Computed values

Q: What does PET-OMAD-S (machine-learned potential) give for Mo<sub>2</sub>RhPt [P4/mmm, tetragonal]?
A: The lowest optical phonon frequency at Γ (imaginary shown as negative) is 117.9 cm^-1.

Q: What does PET-OMat-S (machine-learned potential) give for Ba3CaBiTe2Br [Immm]?
A: The Debye temperature (elastic) is 165.2 K.